| formula | symmetry | case | functional | remark | result |
|---|---|---|---|---|---|
| CdMnCl4 | - | sheet, +2% uniaxial strain in its plane, at right angles to a shortest lattice vector, other dimensions held | DFT-PBEsol | doubtful | hole effective mass (harmonic mean over directions) 1.383 m_0 |
| Li<sub>4</sub>AgBr<sub>5</sub> | I4/mmm, no. 139 | at 2 GPa | DFT-PBEsol | - | hole effective mass (harmonic mean over directions) 0.469 m_0 |
| Cs<sub>2</sub>CdSeSO<sub>6</sub> | R3m, no. 160 | at 3 GPa | LAK | doubtful | hole effective mass (harmonic mean over directions) 2.671 m_0 |
| K4Cl3Br | R-3m | +1% biaxial strain in the (0001) plane | PBE+D3 | - | hole effective mass (harmonic mean over directions) 2.436 m_0; E<sub>strain</sub> 0.487 meV/atom; average in-plane stress (tensile positive) 0.234 GPa |
| SnSi<sub>3</sub>O<sub>8</sub> | P2/m, no. 10 | +1.6% biaxial strain in the (001) plane, other dimensions held | DFT-PBE | - | hole effective mass (harmonic mean over directions) 1.384 m_0 |
| MgSiN2 | R3m | - | PBE+D3(BJ) | doubtful | hole effective mass (harmonic mean over directions) 0.910 m_0 |
| Sr<sub>2</sub>CaTi<sub>3</sub>O<sub>9</sub> | P4/mmm, no. 123 | at 4.5 GPa | DFT-PBEsol | doubtful | hole effective mass (harmonic mean over directions) 1.109 m_0 |
| InAlAs2 | P3m1 | +1.2% uniaxial strain along [0001] | optB88-vdW | - | hole effective mass (harmonic mean over directions) 0.134 m_0 |
| AgAuS | Fddd, no. 70 | - | PBE+D3(BJ) | doubtful: the gap is so narrow that the bands may be inverted | hole effective mass (harmonic mean over directions) 0.758 m_0 |
| AlBN<sub>2</sub> | P3m1, no. 156 | - | DFT-PBE | - | hole effective mass (harmonic mean over directions) 0.832 m_0 |
| Ba<sub>2</sub>ZrSnO<sub>6</sub> | P4/mmm, no. 123 | +3% uniaxial strain along [001] | DFT (r2SCAN) | doubtful | hole effective mass (harmonic mean over directions) 1.432 m_0 |
| Y<sub>2</sub>NAs | P3m1, no. 156 | - | DFT (LDA) | - | hole effective mass (harmonic mean over directions) 1.304 m_0 |
| Ba<sub>2</sub>ScGaO<sub>4</sub>F<sub>2</sub> | I4/mmm, no. 139 | -0.5% biaxial strain in the (110) plane | DFT (LDA) | doubtful | hole effective mass (harmonic mean over directions) 1.085 m_0 |
| CsRbSbTlCl<sub>6</sub> | F-43m, no. 216 | - | DFT-PBEsol | - | hole effective mass (harmonic mean over directions) 0.120 m_0 |
| Mo2SSe2Te | P3m1 | +1.5% biaxial strain in the (0001) plane | PBE+D3(BJ) | - | hole effective mass (harmonic mean over directions) 0.857 m_0; E<sub>strain</sub> 5.613 meV/atom; average in-plane stress (tensile positive) 3.061 GPa |
| SnSSe | - | atomically thin sheet | DFT (LDA) | - | hole effective mass (harmonic mean over directions) 0.475 m_0 |